Simulation summary

Formula	Case	Theory	Remark	Result
dissociation of adsorbed CH₃CC into adsorbed CH₂CC and H on the Ni/Si-terminated NiSi(111) surface	-	harmonic transition-state theory on optB88-vdW//rev-vdW-DF2	the same calculation in rev-vdW-DF2 missed its lab check on barriers	log10 of the forward rate constant in s⁻¹ (200 °C) 6.6; log10 of the forward rate constant in s⁻¹ (300 °C) 7.7; log10 of the forward rate constant in s⁻¹ (400 °C) 8.5; log10 of the backward rate constant in s⁻¹ (300 °C, per site at unit coverages) 4.8
reaction Rh(acac)(cod)* → Rh(cod)* + acac* on Rh(111)	acac: acetylacetonate, cod: 1,5-cyclooctadiene	harmonic transition-state theory on rev-vdW-DF2	this method missed its lab check on barriers	log10 of the forward rate constant in s⁻¹ (200 °C) 10.0; log10 of the forward rate constant in s⁻¹ (300 °C) 10.7; log10 of the forward rate constant in s⁻¹ (400 °C) 11.2; log10 of the backward rate constant in s⁻¹ (300 °C, per site at unit coverages) 9.4; log10 of the reaction probability per collision from the gas (300 °C) 0.0